Simulation summary

Task: estimate the a learned potential, on slabs that it relaxed and DFT didn't result for Hf3Ni4As4 (Pm).
Answer: mean surface energy of the equilibrium shape, from slabs that a learned potential relaxed and DFT didn't 1.72 J/m², share of the equilibrium shape on its main form of face, from slabs that a learned potential relaxed and DFT didn't 22 %, flatness of the equilibrium shape, from slabs that a learned potential relaxed and DFT didn't 1.162, elongation of the equilibrium shape, from slabs that a learned potential relaxed and DFT didn't 1 and sphericity of the equilibrium shape, from slabs that a learned potential relaxed and DFT didn't 0.95

Task: estimate the a learned potential, on slabs that it relaxed and DFT didn't result for Hf4N (Pm-3m).
Answer: mean surface energy of the equilibrium shape, from slabs that a learned potential relaxed and DFT didn't 2.15 J/m², share of the equilibrium shape on its main form of face, from slabs that a learned potential relaxed and DFT didn't 51.5 %, flatness of the equilibrium shape, from slabs that a learned potential relaxed and DFT didn't 1, elongation of the equilibrium shape, from slabs that a learned potential relaxed and DFT didn't 1 and sphericity of the equilibrium shape, from slabs that a learned potential relaxed and DFT didn't 0.94

Task: estimate the a learned potential, on slabs that it relaxed and DFT didn't result for K3 La1 O8 P2 (P2₁/m, monoclinic).
Answer: mean surface energy of the equilibrium shape, from slabs that a learned potential relaxed and DFT didn't 0.61 J/m², share of the equilibrium shape on its main form of face, from slabs that a learned potential relaxed and DFT didn't 33 %, flatness of the equilibrium shape, from slabs that a learned potential relaxed and DFT didn't 1.6, elongation of the equilibrium shape, from slabs that a learned potential relaxed and DFT didn't 1.08 and sphericity of the equilibrium shape, from slabs that a learned potential relaxed and DFT didn't 0.849

Task: estimate the a learned potential, on slabs that it relaxed and DFT didn't result for Ta1 Tc1 (Pm3̄m, cubic).
Answer: mean surface energy of the equilibrium shape, from slabs that a learned potential relaxed and DFT didn't 3.89 J/m², share of the equilibrium shape on its main form of face, from slabs that a learned potential relaxed and DFT didn't 46 %, flatness of the equilibrium shape, from slabs that a learned potential relaxed and DFT didn't 1, elongation of the equilibrium shape, from slabs that a learned potential relaxed and DFT didn't 1 and sphericity of the equilibrium shape, from slabs that a learned potential relaxed and DFT didn't 0.97

Task: estimate the a learned potential, on slabs that it relaxed and DFT didn't result for Ba2ZnS3 (Pnma).
Answer: mean surface energy of the equilibrium shape, from slabs that a learned potential relaxed and DFT didn't 0.61 J/m², share of the equilibrium shape on its main form of face, from slabs that a learned potential relaxed and DFT didn't 44 %, flatness of the equilibrium shape, from slabs that a learned potential relaxed and DFT didn't 1.02, elongation of the equilibrium shape, from slabs that a learned potential relaxed and DFT didn't 1.33 and sphericity of the equilibrium shape, from slabs that a learned potential relaxed and DFT didn't 0.897

Q: What does a learned potential, on slabs that it relaxed and DFT didn't give for Bi2 Ca3 Sb1 (P6₃/mcm, hexagonal) (face: (0 0 1))?
A: The mean surface energy of the equilibrium shape, from slabs that a learned potential relaxed and DFT didn't is 0.62 J/m², the share of the equilibrium shape on its main form of face, from slabs that a learned potential relaxed and DFT didn't is 57 %, the flatness of the equilibrium shape, from slabs that a learned potential relaxed and DFT didn't is 1.09, the elongation of the equilibrium shape, from slabs that a learned potential relaxed and DFT didn't is 1, the sphericity of the equilibrium shape, from slabs that a learned potential relaxed and DFT didn't is 0.94 and the share of the equilibrium shape on {001}, from slabs that a learned potential relaxed and DFT didn't is 0.00 %.

Q: What does a learned potential, on slabs that it relaxed and DFT didn't give for Sc3 Se1 Te1 (P2₁/m, monoclinic)?
A: The mean surface energy of the equilibrium shape, from slabs that a learned potential relaxed and DFT didn't is 0.98 J/m², the share of the equilibrium shape on its main form of face, from slabs that a learned potential relaxed and DFT didn't is 18 %, the flatness of the equilibrium shape, from slabs that a learned potential relaxed and DFT didn't is 1.061, the elongation of the equilibrium shape, from slabs that a learned potential relaxed and DFT didn't is 1.08 and the sphericity of the equilibrium shape, from slabs that a learned potential relaxed and DFT didn't is 0.95.

Task: estimate the a learned potential, on slabs that it relaxed and DFT didn't result for Ag1 As3 Ge2 (Cc, monoclinic).
Answer: mean surface energy of the equilibrium shape, from slabs that a learned potential relaxed and DFT didn't 0.662 J/m², share of the equilibrium shape on its main form of face, from slabs that a learned potential relaxed and DFT didn't 26 %, flatness of the equilibrium shape, from slabs that a learned potential relaxed and DFT didn't 1.14, elongation of the equilibrium shape, from slabs that a learned potential relaxed and DFT didn't 1.01 and sphericity of the equilibrium shape, from slabs that a learned potential relaxed and DFT didn't 0.95

Task: estimate the a learned potential, on slabs that it relaxed and DFT didn't result for O9 Si4 Sr1 (P6̄c2, hexagonal) (face: (1 1 2)).
Answer: mean surface energy of the equilibrium shape, from slabs that a learned potential relaxed and DFT didn't 1.57 J/m², share of the equilibrium shape on its main form of face, from slabs that a learned potential relaxed and DFT didn't 57 %, flatness of the equilibrium shape, from slabs that a learned potential relaxed and DFT didn't 1.11, elongation of the equilibrium shape, from slabs that a learned potential relaxed and DFT didn't 1, sphericity of the equilibrium shape, from slabs that a learned potential relaxed and DFT didn't 0.94 and share of the equilibrium shape on {112}, from slabs that a learned potential relaxed and DFT didn't 0.00 %

Q: What does a learned potential, on slabs that it relaxed and DFT didn't give for Ba3 Co10 O17 (R3̄m, rhombohedral)?
A: The mean surface energy of the equilibrium shape, from slabs that a learned potential relaxed and DFT didn't is 1.24 J/m², the share of the equilibrium shape on its main form of face, from slabs that a learned potential relaxed and DFT didn't is 31 %, the flatness of the equilibrium shape, from slabs that a learned potential relaxed and DFT didn't is 1.47, the elongation of the equilibrium shape, from slabs that a learned potential relaxed and DFT didn't is 1 and the sphericity of the equilibrium shape, from slabs that a learned potential relaxed and DFT didn't is 0.92.

Q: What does a learned potential, on slabs that it relaxed and DFT didn't give for NaInSi2O6 (C2/c) (face: (1 1 -1))?
A: The mean surface energy of the equilibrium shape, from slabs that a learned potential relaxed and DFT didn't is 1.078 J/m², the share of the equilibrium shape on its main form of face, from slabs that a learned potential relaxed and DFT didn't is 52 %, the flatness of the equilibrium shape, from slabs that a learned potential relaxed and DFT didn't is 1, the elongation of the equilibrium shape, from slabs that a learned potential relaxed and DFT didn't is 1.31, the sphericity of the equilibrium shape, from slabs that a learned potential relaxed and DFT didn't is 0.85 and the share of the equilibrium shape on {11−1}, from slabs that a learned potential relaxed and DFT didn't is 44 %.

Q: What does a learned potential, on slabs that it relaxed and DFT didn't give for orthorhombic BaSi₂?
A: The mean surface energy of the equilibrium shape, from slabs that a learned potential relaxed and DFT didn't is 0.64 J/m², the share of the equilibrium shape on its main form of face, from slabs that a learned potential relaxed and DFT didn't is 21 %, the flatness of the equilibrium shape, from slabs that a learned potential relaxed and DFT didn't is 1.04, the elongation of the equilibrium shape, from slabs that a learned potential relaxed and DFT didn't is 1.015 and the sphericity of the equilibrium shape, from slabs that a learned potential relaxed and DFT didn't is 0.96.